At the PET-OMat-S (machine-learned potential) level, Hf<sub>3</sub>Ti<sub>3</sub>CN<sub>2</sub> [P31m] (remark: doubtful: the cell is unstable against strain in DFT) shows a Hill shear modulus of 68.08 GPa, an isotropic Young's modulus in the Voigt–Reuss–Hill (VRH) scheme of 177.5 GPa, a single-crystal elastic constant C11 of 315.0 GPa, a single-crystal elastic constant C12 of 69.90 GPa, a single-crystal elastic constant C13 of 69.75 GPa and a single-crystal elastic constant C33 of 305.0 GPa.
At the MACE-MPA-0 (machine-learned potential) level, MgFeO<sub>2</sub> [P4/mmm] shows a Hill shear modulus of 48.51 GPa, an isotropic Young's modulus in the Voigt–Reuss–Hill (VRH) scheme of 129.3 GPa, a Γ-point frequency of the computational cell's topmost phonon branch of 495.9 cm⁻¹, a Poisson's ratio from the Hill-averaged bulk and shear moduli of 0.333, an aggregate compressional wave velocity V<sub>P</sub> of 6.645 km s⁻¹ and a polycrystalline shear wave velocity of 3.326 km s⁻¹.
According to PET-MAD-S 1.6 (machine-learned potential), Cu<sub>4</sub>CdSn [C2/m] has a Hill shear modulus of 35.04 GPa, an isotropic Young's modulus in the Voigt–Reuss–Hill (VRH) scheme of 94.65 GPa, a Poisson's ratio from the Hill-averaged bulk and shear moduli of 0.351, an aggregate compressional wave velocity V<sub>P</sub> of 4.085 km s⁻¹, a polycrystalline shear wave velocity of 1.959 km s⁻¹ and a Debye temperature from elastic wave velocities of 267.6 K.
At the PET-MAD-S 1.6 (machine-learned potential) level, ZnTiPt<sub>6</sub> [P4/mmm] shows a Hill shear modulus of 81.82 GPa, an isotropic Young's modulus in the Voigt–Reuss–Hill (VRH) scheme of 214.9 GPa, a single-crystal elastic constant C11 of 279.0 GPa, a single-crystal elastic constant C12 of 145.8 GPa, a single-crystal elastic constant C13 of 148.7 GPa and a single-crystal elastic constant C33 of 282.3 GPa.
According to MACE-MPA-0 (machine-learned potential), Cd<sub>2</sub>HgZnS<sub>4</sub> [R3m] has a Hill shear modulus of 16.77 GPa, an isotropic Young's modulus in the Voigt–Reuss–Hill (VRH) scheme of 45.47 GPa, a single-crystal elastic constant C11 of 80.08 GPa, a single-crystal elastic constant C12 of 39.78 GPa, a single-crystal elastic constant C13 of 34.96 GPa and a single-crystal elastic constant C33 of 94.78 GPa.
According to DFT (LDA), InRhF<sub>6</sub> [R-3] has a Hill shear modulus of 28.53 GPa, an isotropic Young's modulus in the Voigt–Reuss–Hill (VRH) scheme of 75.39 GPa, a single-crystal elastic constant C11 of 99.28 GPa, a single-crystal elastic constant C12 of 42.76 GPa and a single-crystal elastic constant C13 of 62.27 GPa.
According to SevenNet-l3i5 (machine-learned potential), PtNi<sub>2</sub>Pb<sub>4</sub> [R-3m] has a Hill shear modulus of 20.37 GPa, an isotropic Young's modulus in the Voigt–Reuss–Hill (VRH) scheme of 56.13 GPa, a single-crystal elastic constant C11 of 95.69 GPa, a single-crystal elastic constant C12 of 60.27 GPa, a single-crystal elastic constant C13 of 67.28 GPa and a single-crystal elastic constant C33 of 111.6 GPa.
At the MACE-MPA-0 (machine-learned potential) level, NbPtIn [P-62m] shows a Hill shear modulus of 42.32 GPa, an isotropic Young's modulus in the Voigt–Reuss–Hill (VRH) scheme of 116.1 GPa, a single-crystal elastic constant C11 of 269.8 GPa, a single-crystal elastic constant C12 of 157.2 GPa, a single-crystal elastic constant C13 of 142.8 GPa and a single-crystal elastic constant C33 of 131.3 GPa.
According to MACE-MPA-0 (machine-learned potential), Sr<sub>2</sub>CoH<sub>5</sub> [I4mm] has a Hill shear modulus of 28.45 GPa, an isotropic Young's modulus in the Voigt–Reuss–Hill (VRH) scheme of 71.29 GPa, a single-crystal elastic constant C11 of 83.47 GPa, a single-crystal elastic constant C12 of 38.49 GPa, a single-crystal elastic constant C13 of 26.60 GPa and a single-crystal elastic constant C33 of 83.06 GPa.
According to MACE-MPA-0 (machine-learned potential), PtCu5 [P2/m] has a Hill shear modulus of 54.11 GPa, an isotropic Young's modulus in the Voigt–Reuss–Hill (VRH) scheme of 144.8 GPa, a Poisson's ratio from the Hill-averaged bulk and shear moduli of 0.338, an aggregate compressional wave velocity V<sub>P</sub> of 4.459 km s⁻¹, a polycrystalline shear wave velocity of 2.206 km s⁻¹ and a Debye temperature from elastic wave velocities of 315.4 K.
According to PET-OMat-S (machine-learned potential), La<sub>3</sub>Rh<sub>2</sub>ZnGa<sub>2</sub> [Ima2] has a Hill shear modulus of 12.33 GPa, an isotropic Young's modulus in the Voigt–Reuss–Hill (VRH) scheme of 34.48 GPa, a Γ-point frequency of the computational cell's topmost phonon branch of 167.1 cm⁻¹, an energy relative to the Amm2 ordering of -3.012 meV per atom, a Poisson's ratio from the Hill-averaged bulk and shear moduli of 0.399 and an aggregate compressional wave velocity V<sub>P</sub> of 3.168 km s⁻¹.
At the DFT-r2SCAN level, V<sub>2</sub>IrCo [R-3m] (remark: not the ground state; doubtful) shows a Hill shear modulus of 60.69 GPa, an isotropic Young's modulus in the Voigt–Reuss–Hill (VRH) scheme of 166.9 GPa, a single-crystal elastic constant C11 of 356.2 GPa, a single-crystal elastic constant C12 of 176.5 GPa, a single-crystal elastic constant C13 of 135.1 GPa and a single-crystal elastic constant C33 of 394.8 GPa.
According to MACE-MPA-0 (machine-learned potential), Mo2TiZr2N5 [R3m] has a Hill shear modulus of 83.18 GPa, an isotropic Young's modulus in the Voigt–Reuss–Hill (VRH) scheme of 222.3 GPa, a single-crystal elastic constant C11 of 327.2 GPa, a single-crystal elastic constant C12 of 171.7 GPa, a single-crystal elastic constant C13 of 185.4 GPa and a single-crystal elastic constant C33 of 299.2 GPa.
At the PET-OMAD-S (machine-learned potential) level, GaAl<sub>4</sub>BAs<sub>6</sub> [P3m1] shows a Hill shear modulus of 39.30 GPa, an isotropic Young's modulus in the Voigt–Reuss–Hill (VRH) scheme of 99.97 GPa, a single-crystal elastic constant C11 of 127.4 GPa, a single-crystal elastic constant C12 of 46.98 GPa, a single-crystal elastic constant C13 of 38.81 GPa and a single-crystal elastic constant C33 of 153.9 GPa.
At the SevenNet-l3i5 (machine-learned potential) level, CaYSe2 [R-3m] shows a Hill shear modulus of 24.91 GPa, an isotropic Young's modulus in the Voigt–Reuss–Hill (VRH) scheme of 65.02 GPa, a single-crystal elastic constant C11 of 86.79 GPa, a single-crystal elastic constant C12 of 33.28 GPa, a single-crystal elastic constant C13 of 45.71 GPa and a single-crystal elastic constant C33 of 77.68 GPa.
According to DFT-PBEsol, RbLiCrO<sub>4</sub> [P6<sub>3</sub>] has a Hill shear modulus of 15.27 GPa, an isotropic Young's modulus in the Voigt–Reuss–Hill (VRH) scheme of 39.11 GPa, a single-crystal elastic constant C11 of 43.71 GPa, a single-crystal elastic constant C12 of 19.82 GPa and a single-crystal elastic constant C13 of 20.36 GPa.
At the DFT-HSE06 level, Ag<sub>4</sub>Sn [C2/m] shows a Hill shear modulus of 24.18 GPa, an isotropic Young's modulus in the Voigt–Reuss–Hill (VRH) scheme of 66.13 GPa, a Poisson's ratio from the Hill-averaged bulk and shear moduli of 0.368, an aggregate compressional wave velocity V<sub>P</sub> of 3.443 km s⁻¹, a polycrystalline shear wave velocity of 1.575 km s⁻¹ and a Debye temperature from elastic wave velocities of 198.9 K.
At the PET-OMat-S (machine-learned potential) level, Nb<sub>4</sub>CrOsB<sub>4</sub> [P4/m] shows a Hill shear modulus of 152.5 GPa, an isotropic Young's modulus in the Voigt–Reuss–Hill (VRH) scheme of 383.2 GPa, a single-crystal elastic constant C11 of 465.2 GPa, a single-crystal elastic constant C12 of 145.5 GPa, a single-crystal elastic constant C13 of 197.8 GPa and a single-crystal elastic constant C33 of 351.4 GPa.
At the PET-OMat-S (machine-learned potential) level, RuAgCo [Pmm2] shows a Hill shear modulus of 70.83 GPa, an isotropic Young's modulus in the Voigt–Reuss–Hill (VRH) scheme of 184.2 GPa, a Poisson's ratio from the Hill-averaged bulk and shear moduli of 0.301, an aggregate compressional wave velocity V<sub>P</sub> of 4.890 km s⁻¹, a polycrystalline shear wave velocity of 2.611 km s⁻¹ and a Debye temperature from elastic wave velocities of 358.0 K.
At the SevenNet-l3i5 (machine-learned potential) level, Li<sub>3</sub>AcBi<sub>2</sub> [P-3m1] shows a Hill shear modulus of 12.73 GPa, an isotropic Young's modulus in the Voigt–Reuss–Hill (VRH) scheme of 34.22 GPa, a single-crystal elastic constant C11 of 52.35 GPa, a single-crystal elastic constant C12 of 25.52 GPa, a single-crystal elastic constant C13 of 28.21 GPa and a single-crystal elastic constant C33 of 61.48 GPa.
At the PET-OMat-S (machine-learned potential) level, La<sub>4</sub>AsS<sub>3</sub> [R-3m] shows a Hill shear modulus of 36.19 GPa, an isotropic Young's modulus in the Voigt–Reuss–Hill (VRH) scheme of 93.44 GPa, a single-crystal elastic constant C11 of 122.3 GPa, a single-crystal elastic constant C12 of 44.04 GPa, a single-crystal elastic constant C13 of 59.07 GPa and a single-crystal elastic constant C33 of 101.8 GPa.
According to PET-OMat-S (machine-learned potential), Hf<sub>6</sub>Sb<sub>2</sub>As [P-62m] has a Hill shear modulus of 46.81 GPa, an isotropic Young's modulus in the Voigt–Reuss–Hill (VRH) scheme of 124.6 GPa, a single-crystal elastic constant C11 of 175.5 GPa, a single-crystal elastic constant C12 of 92.70 GPa, a single-crystal elastic constant C13 of 103.3 GPa and a single-crystal elastic constant C33 of 157.0 GPa.
At the MACE-MPA-0 (machine-learned potential) level, AgCu<sub>2</sub>I<sub>4</sub> [P-42m] shows a Hill shear modulus of 6.85 GPa, an isotropic Young's modulus in the Voigt–Reuss–Hill (VRH) scheme of 18.25 GPa, a single-crystal elastic constant C11 of 24.32 GPa, a single-crystal elastic constant C12 of 17.21 GPa, a single-crystal elastic constant C13 of 14.65 GPa and a single-crystal elastic constant C33 of 21.38 GPa.
According to MACE-MPA-0 (machine-learned potential), Ti<sub>3</sub>V<sub>3</sub>MoMn [R-3] has a Hill shear modulus of 27.43 GPa, an isotropic Young's modulus in the Voigt–Reuss–Hill (VRH) scheme of 75.46 GPa, a single-crystal elastic constant C11 of 137.0 GPa, a single-crystal elastic constant C12 of 90.06 GPa, a single-crystal elastic constant C13 of 80.15 GPa and a single-crystal elastic constant C33 of 136.6 GPa.
At the MACE-MPA-0 (machine-learned potential) level, Sc<sub>2</sub>Pt<sub>9</sub>Ga [P4/mmm] shows a Hill shear modulus of 75.92 GPa, an isotropic Young's modulus in the Voigt–Reuss–Hill (VRH) scheme of 202.0 GPa, a single-crystal elastic constant C11 of 268.0 GPa, a single-crystal elastic constant C12 of 162.5 GPa, a single-crystal elastic constant C13 of 164.0 GPa and a single-crystal elastic constant C33 of 266.1 GPa.
According to PET-OMat-S (machine-learned potential), HfTa<sub>3</sub>W<sub>4</sub> [P4/mmm] has a Hill shear modulus of 54.37 GPa, an isotropic Young's modulus in the Voigt–Reuss–Hill (VRH) scheme of 150.4 GPa, a single-crystal elastic constant C11 of 284.6 GPa, a single-crystal elastic constant C12 of 186.6 GPa, a single-crystal elastic constant C13 of 171.6 GPa and a single-crystal elastic constant C33 of 294.8 GPa.
At the DFT-PBEsol level, Cd2Zn3STe4 [R3m] shows a Hill shear modulus of 18.19 GPa, an isotropic Young's modulus in the Voigt–Reuss–Hill (VRH) scheme of 48.47 GPa, a single-crystal elastic constant C11 of 72.31 GPa, a single-crystal elastic constant C12 of 34.61 GPa, a single-crystal elastic constant C13 of 32.24 GPa and a single-crystal elastic constant C33 of 92.60 GPa.
At the DFT-r2SCAN level, Ag<sub>2</sub>CaI<sub>4</sub> [C2/m] shows a Hill shear modulus of 5.27 GPa, an isotropic Young's modulus in the Voigt–Reuss–Hill (VRH) scheme of 14.16 GPa, a Poisson's ratio from the Hill-averaged bulk and shear moduli of 0.342, an aggregate compressional wave velocity V<sub>P</sub> of 2.140 km s⁻¹ and a polycrystalline shear wave velocity of 1.049 km s⁻¹.
At the DFT-PBEsol level, CsSnSbBr<sub>6</sub> [P312] shows a Hill shear modulus of 2.35 GPa, an isotropic Young's modulus in the Voigt–Reuss–Hill (VRH) scheme of 6.54 GPa, a single-crystal elastic constant C11 of 17.34 GPa, a single-crystal elastic constant C12 of 13.71 GPa and a single-crystal elastic constant C13 of 8.19 GPa.
According to PET-OMAD-S (machine-learned potential), SbTaO<sub>4</sub> [Cmc2<sub>1</sub>] has a Hill shear modulus of 25.93 GPa, an isotropic Young's modulus in the Voigt–Reuss–Hill (VRH) scheme of 69.22 GPa, a Poisson's ratio from the Hill-averaged bulk and shear moduli of 0.335, an aggregate compressional wave velocity V<sub>P</sub> of 3.746 km s⁻¹, a polycrystalline shear wave velocity of 1.866 km s⁻¹ and a Debye temperature from elastic wave velocities of 261.0 K.
According to SevenNet-0+D3(BJ) (machine-learned potential), C<sub>10</sub>H<sub>15</sub>N<sub>3</sub>S<sub>8</sub> [P1] has a Hill shear modulus of 5.47 GPa, an isotropic Young's modulus in the Voigt–Reuss–Hill (VRH) scheme of 14.66 GPa and a Poisson's ratio from the Hill-averaged bulk and shear moduli of 0.340.
According to SevenNet-l3i5 (machine-learned potential), BaNbAs<sub>2</sub> [P6<sub>3</sub>/mmc] has a Hill shear modulus of 24.52 GPa, an isotropic Young's modulus in the Voigt–Reuss–Hill (VRH) scheme of 65.09 GPa, a single-crystal elastic constant C11 of 77.24 GPa, a single-crystal elastic constant C12 of 43.52 GPa, a single-crystal elastic constant C13 of 59.79 GPa and a single-crystal elastic constant C33 of 106.8 GPa.